Computed values

Within rev-vdW-DF2, single Sb adatom on a freestanding 1T-HfSe2 monolayer (remark: its spin or shape changed in this method; not checked against measurements) is found to have a binding energy of the free neutral atom to the sheet (positive if bound) of 0.91 eV.
The reaction O-MoCl4* + HCOOH → O-MoCl3(O2CH)* + HCl (co-reactant's ligand exchange; following O-H* + MoCl5 → O-MoCl4* + HCl; the grafted Mo is bonded to one O of the surface) on α-cristobalite SiO2(101) surface with a single-silanol density of 4.9 nm⁻² (surface supercell of 1.63 nm²) was studied in transition-state theory on HSE06-D3(BJ)//r2SCAN+rVV10 with a ωB97M-V cluster correction (remark: r2SCAN+rVV10 missed its lab check on barriers; a lower path may exist), where its log10 of the reaction rate per free site in s⁻¹ from the gas at 1 Torr and 100 °C equals 1.2, its log10 of the reaction rate per free site in s⁻¹ from the gas at 1 Torr and 200 °C equals 1.2, its log10 of the reaction rate per free site in s⁻¹ from the gas at 1 Torr and 300 °C equals 1.2, its log10 of the reaction rate per free site in s⁻¹ from the gas at 1 Torr and 400 °C equals 1.3, its log10 k_ads→TS (k in s⁻¹) at 100 °C equals 2.5 and its log10 k_ads→TS (k in s⁻¹) at 200 °C equals 4.8.
Within r2SCAN+rVV10, the reaction PH3(g) → PH2* + H* (dissociative adsorption) at the two atoms of one dimer (bare Si and bare Si) on clean Ge(001)-(2×1) surface with Si as the topmost atomic layer (surface supercell of 2.56 nm²) is found to have a R(P-Si) in the transition-state geometry, new bond of 2.28 Å, a R(H-Si) in the transition-state geometry, new bond of 2.05 Å, a d(P–H) at the TS (bond cleaved) of 1.57 Å and a lower bound on the imaginary frequency of the transition state of 888 cm^-1.
the reaction C2H4* → 2 CH2* on Si-terminated C49-TiSi2(021) (axes a < c < b) was studied in rev-vdW-DF2 (remark: not checked against measurements), where its ΔrE for separately adsorbed species equals 0.01 eV.